Within r2SCAN+rVV10//rev-vdW-DF2, the decomposition of surface-bound CHCHCCHO to surface-bound CHCHCCO and hydrogen adatom on Rh(100) (remark: the same calculation in rev-vdW-DF2 missed its lab check) is found to have a forward barrier E_a,fwd, referenced to the adsorbed reactant of 0.89 eV.